Calculated properties

formula, symmetry, system, functional, remark, result
4H-SiC, "P6₃mc, hexagonal", Va_Si-B_Si complex, r²SCAN, B_Si–v_Si can rearrange into a lower defect; v_Si can rearrange into a lower defect, E_b (positive if bound) for B_Si⁻ + Va_Si⁰ -> (B_Si–Va_Si)⁻ 0.19 eV; E_b (positive if bound) for B_Si⁻ + Va_Si⁻ -> (B_Si–Va_Si)²⁻ -0.28 eV; E_b (positive if bound) for B_Si⁻ + Va_Si²⁻ -> (B_Si–Va_Si)³⁻ -0.55 eV
bixbyite In2O3, Ia-3, Mg on In's site next to a vacancy of In, HSE06, the host may rearrange around Mg_In–v_In(+1); the host may rearrange around v_In(+1), E_b (positive if bound) for Mg_In⁰ + Va_In⁺ -> (Mg_In–Va_In)⁺ 1.10 eV
monoclinic ZrO2, P21/c, La on Zr's site next to Y on Zr's site, HSE06, the host may rearrange around La_Zr–Y_Zr(+2); the host may rearrange around La_Zr(+1); the host may rearrange around Y_Zr(+1), E_b (positive if bound) for La_Zr⁺ + Y_Zr⁺ -> (La_Zr–Y_Zr)²⁺ 0.99 eV
zinc-blende CdTe, F-43m, Na on Cd's site next to Na on Cd's site, HSE06, -, E_b (positive if bound) for Na_Cd⁻ + Na_Cd⁻ -> (Na_Cd–Na_Cd)²⁻ -0.33 eV
monoclinic InGaZnO₄, "P2/m, monoclinic", "Mg_Zn-Hf_In complex, an ordered alloy", r²SCAN, -, E_b (positive if bound) for Hf_In⁺ + Mg_Zn⁰ -> (Hf_In–Mg_Zn)⁺ 0.06 eV
α-Al₂O₃, "R3̄c, rhombohedral", Oᵢ-Ga_Al complex, HSE06, some electrons of Ga_Al–O_i(-4) may be the host's own; Ga_Al–O_i(-4) may not be converged; some electrons of Ga_Al(-2) may be the host's own, E_b (positive if bound) for Fermi energy at the conduction band edge 0.05 eV
molybdenite (MoS₂), "P6₃/mmc, hexagonal", Se_S-C_S complex, HSE06, C_S–Se_S(-2) has its parts in two layers, E_b (positive if bound) for C_S²⁻ + Se_S⁰ -> (C_S–Se_S)²⁻ 0.02 eV
beta-Ga₂O₃, -, Hᵢ-F_O complex, PBE0, -, E_b (positive if bound) for F_O⁺ + Hᵢ⁺ -> (F_O–Hᵢ)²⁺ -0.33 eV